First-principles data

Q: What does DFT (r2SCAN) give for CaMgPtSn (space group Cmc21)?
A: The C_abs/V of a small sphere in water (400–700 nm) is 17 μm²/μm³ and the C_abs/V of a small sphere in water (700–1350 nm) is 6.6 μm²/μm³.

Task: estimate the DFT (r2SCAN) result for Zn3RhMg4 (space group P4/mmm).
Answer: C_abs/V of a small sphere in water (400–700 nm) 13 μm²/μm³ and C_abs/V of a small sphere in water (700–1350 nm) 2.3 μm²/μm³

Task: estimate the DFT (r2SCAN) result for TiPt2Zn2 (space group C2/m).
Answer: C_abs/V of a small sphere in water (400–700 nm) 12 μm²/μm³ and C_abs/V of a small sphere in water (700–1350 nm) 4.0 μm²/μm³

Task: estimate the r2SCAN+rVV10 result for AgSb2Te3 (space group Immm).
Answer: C_abs/V of a small sphere in water (400–700 nm) 9.5 μm²/μm³ and C_abs/V of a small sphere in water (700–1350 nm) 2.0 μm²/μm³

Q: What does DFT (r2SCAN) give for Al3Pt4Mn (space group R-3m)?
A: The C_abs/V of a small sphere in water (400–700 nm) is 25 μm²/μm³ and the C_abs/V of a small sphere in water (700–1350 nm) is 3.9 μm²/μm³.

Task: estimate the DFT (r2SCAN) result for NiCoHf2 (space group Fm-3m).
Answer: C_abs/V of a small sphere in water (400–700 nm) 16 μm²/μm³ and C_abs/V of a small sphere in water (700–1350 nm) 7.2 μm²/μm³

Q: What does DFT (r2SCAN) give for SnRh6La12 (space group Im-3)?
A: The C_abs/V of a small sphere in water (400–700 nm) is 17 μm²/μm³ and the C_abs/V of a small sphere in water (700–1350 nm) is 4.6 μm²/μm³.

Task: estimate the DFT (r2SCAN) result for RuTi4Hf (space group C2/m).
Answer: C_abs/V of a small sphere in water (400–700 nm) 11 μm²/μm³ and C_abs/V of a small sphere in water (700–1350 nm) 4.3 μm²/μm³

Q: What does DFT (r2SCAN) give for AgIr2Y2 (space group Immm)?
A: The C_abs/V of a small sphere in water (400–700 nm) is 14 μm²/μm³ and the C_abs/V of a small sphere in water (700–1350 nm) is 6.2 μm²/μm³.

Task: estimate the DFT (r2SCAN) result for IrRu5 (space group Cm).
Answer: C_abs/V of a small sphere in water (400–700 nm) 5.4 μm²/μm³ and C_abs/V of a small sphere in water (700–1350 nm) 3.1 μm²/μm³

Q: What does DFT (r2SCAN) give for RuNiMo (space group P2_1/m)?
A: The C_abs/V of a small sphere in water (400–700 nm) is 7.0 μm²/μm³ and the C_abs/V of a small sphere in water (700–1350 nm) is 2.6 μm²/μm³.

Task: estimate the DFT (r2SCAN) result for ZnTi2Zr (space group P4/mmm).
Answer: C_abs/V of a small sphere in water (400–700 nm) 14 μm²/μm³ and C_abs/V of a small sphere in water (700–1350 nm) 4.3 μm²/μm³